Simulation summary

1. GaB<sub>3</sub>Sb<sub>2</sub>As<sub>2</sub> (Cm, No. 8): DFT-PBEsol average volume per atom 17.7 Å^3/atom
2. TaNb<sub>2</sub>Ag<sub>6</sub>In<sub>3</sub> (Cmmm, No. 65): DFT-r2SCAN DOS within ~0.4 eV of E<sub>F</sub> 0.542 states/eV per atom